Computed values

compound	system	theory	remark	result
bare amorphous HfO2	C atom (in C2H5O; bonded to 2 H, O and C) of reacted EtOH (split into C2H5O (on Hf) and H (on O)), coverage 0.84 per nm²	r2SCAN+rVV10	one small patch, and a learned potential made the glass; other products may be lower	bonded C–H distance 1.10 angstrom; bonded C–O distance 1.42 angstrom; C-C bond distance 1.52 angstrom; Δz above the uppermost heavy atom of the adsorbate-free surface 1.1 angstrom
silicon (100) surface (2×1) whose dimers each carry one hydrogen atom and one OH group, with all the groups on the same side of the row	C atom (in a molecule with no bond to the surface; bonded to H and 2 C; one of 4 alike) of intact adsorbed benzotriazole, coverage 0.85 per nm²	r2SCAN+rVV10	the surface is metastable, as it has a lower form	bonded C–H distance 1.08 angstrom; d_min(C–C) 1.38 angstrom; longest C-C bond distance 1.41 angstrom; Δz above the uppermost heavy atom of the adsorbate-free surface 2.6 angstrom
pristine AlN(10-10)	C atom (in C2H5Zn; bonded to 2 H, C and Zn) of the adsorbed product of the step ZnEt2 → ZnEt* + Et*, coverage 1.08 per nm²	r2SCAN+rVV10	the product may have lower forms	bonded C–H distance 1.09 angstrom; C-C bond distance 1.54 angstrom; bonded C–Zn distance 1.93 angstrom; Δz above the uppermost heavy atom of the adsorbate-free surface 3.1 angstrom
bare Cu(111) slab	C atom (in a molecule with no bond to the surface; bonded to 2 H and 2 C) of intact adsorbed Si(nPr)Cl3, coverage 1.14 per nm²	r2SCAN+rVV10	at best metastable, as a reacted form is lower	bonded C–H distance 1.10 angstrom; d_min(C–C) 1.52 angstrom; longest C-C bond distance 1.53 angstrom; Δz above the uppermost heavy atom of the adsorbate-free surface 3.6 angstrom
hydroxylated wurtzite ZnO(0001) with a bridging OH density of 5.6 × 10¹⁴ cm⁻²	C atom (in C4H10Al; bonded to 2 H, C and Al; C-C 1.54 Å, C-Al 2.07 Å) of reacted AlEt3 (split into C4H10Al (on O) and C2H5 (on Zn)), coverage 0.92 per nm²	r2SCAN+rVV10	the slab has an unscreened polarization field; other products may be lower	bonded C–H distance 1.10 angstrom; Δz above the uppermost heavy atom of the adsorbate-free surface 1.1 angstrom
pristine GaN(10-10)	C atom (in C2H7Si; bonded to 3 H and Si; one of 2 alike) of reacted SiHMe3 (split into C2H7Si (on N) and CH3 (on Ga)), coverage 1.01 per nm²	r2SCAN+rVV10	other products may be lower	bonded C–H distance 1.09 angstrom; bonded C–Si distance 1.85 angstrom; Δz above the uppermost heavy atom of the adsorbate-free surface 2.8 angstrom
bare Ge(100) slab with p(2×2) dimer buckling	C atom (in C5H5Mg; bonded to H, 2 C and Mg; one of 5 alike) of the adsorbed product of the step MgCp2 → Mg(C5H5)* + C5H5*, coverage 0.78 per nm²	r2SCAN+rVV10	the product may have lower forms	bonded C–H distance 1.08 angstrom; d_min(C–C) 1.41 angstrom; longest C-C bond distance 1.42 angstrom; bonded C–Mg distance 2.33 angstrom; Δz above the uppermost heavy atom of the adsorbate-free surface 3.6 angstrom
hydroxyl-terminated hexagonal La₂O₃(0001) with a surface OH density of 10.0 nm⁻²	C atom (in C2H6Al; bonded to 3 H and Al; one of 2 alike) of the adsorbed product of the step O-H* + AlMe3 → O-AlMe2* + CH4, coverage 0.83 per nm²	r2SCAN+rVV10	one of several forms of this termination; the surface is metastable, as it has a lower form; the product may have lower forms	bonded C–H distance 1.10 angstrom; bonded C–Al distance 1.99 angstrom; Δz above the uppermost heavy atom of the adsorbate-free surface 2.3 angstrom